Sr₃Ta₂O₃S₄ (P6₃, No. 173) was studied in DFT-PBEsol, where its DOS near EF (about ±0.4 eV) equals 0.281 states/eV per atom.
TiSn3S4Te4 (C2) (+1.5% biaxial strain in the (100) plane, other dimensions held) was studied in OFR2, where its DOS near EF (about ±0.4 eV) equals 0.406 states/eV per atom.
CrPt2Cd (P4/mmm) (+1.2% uniaxial strain along [110]) was studied in DFT-r2SCAN, where its DOS near EF (about ±0.4 eV) equals 0.676 states/eV per atom, its largest local spin magnetic moment μ_spin equals 3.021 Bohr magnetons, its strain energy equals 1.198 meV/atom and its uniaxial stress (+ tensile, − compressive) equals 1.796 GPa.
Ni₂MnFe (P4/mmm, No. 123) was studied in DFT-HSE06, where its DOS near EF (about ±0.4 eV) equals 0.467 states/eV per atom, its spin polarization near the Fermi level equals -51.74 % and its largest local spin magnetic moment μ_spin equals 3.711 Bohr magnetons.
Sc₄Mn₂Fe₂Si₃Ge (Pm, No. 6) was studied in HSE12, where its DOS near EF (about ±0.4 eV) equals 0.259 states/eV per atom, its spin polarization near the Fermi level equals -46.37 % and its largest local spin magnetic moment μ_spin equals 4.050 Bohr magnetons.
Pd9AgBi2 (P4/mmm) (at 8 GPa) was studied in r2SCAN+SOC, where its DOS near EF (about ±0.4 eV) equals 0.582 states/eV per atom.
Within DFT-r2SCAN, Mg₂Al (Pnma, No. 62) is found to have a DOS near EF (about ±0.4 eV) of 0.360 states/eV per atom and an energy relative to the C2/c phase of 11.25 meV/atom.
Within DFT (LDA), Mn₂Ir₅Rh₅ (Pmmm, No. 47) is found to have a DOS near EF (about ±0.4 eV) of 1.074 states/eV per atom, a spin polarization near the Fermi level of 18.66 % and a largest local spin magnetic moment μ_spin of 2.281 Bohr magnetons.
Ti₂VMoTe₈ (Pmm2, No. 25) was studied in BEEF-vdW, where its DOS near EF (about ±0.4 eV) equals 0.583 states/eV per atom, its spin polarization near the Fermi level equals -9.24 % and its largest local spin magnetic moment μ_spin equals 0.830 Bohr magnetons.
Mn₃C (Pnma, No. 62) was studied in DFT (LDA), where its DOS near EF (about ±0.4 eV) equals 1.112 states/eV per atom.
Within DFT-HSE06, Mg₃Sn₃Se₄Te₂ (C2/m, No. 12) is found to have a DOS near EF (about ±0.4 eV) of 0.045 states/eV per atom.
Within SCAN, FeAl₅Cd (Ama2, No. 40) is found to have a DOS near EF (about ±0.4 eV) of 0.322 states/eV per atom.
Ti3SnSe3Te5 (P3m1) was studied in DFT (LDA), where its DOS near EF (about ±0.4 eV) equals 0.697 states/eV per atom.
Nb₂Se₅ (Pmma, No. 51) was studied in DFT (LDA), where its DOS near EF (about ±0.4 eV) equals 0.750 states/eV per atom.
CuCo₂Al₃ (I4/mmm, No. 139) was studied in revTPSS, where its DOS near EF (about ±0.4 eV) equals 0.494 states/eV per atom.
Within r2SCAN+rVV10, CrBiTe2 (R-3m) is found to have a DOS near EF (about ±0.4 eV) of 0.301 states/eV per atom and a largest local spin magnetic moment μ_spin of 3.180 Bohr magnetons.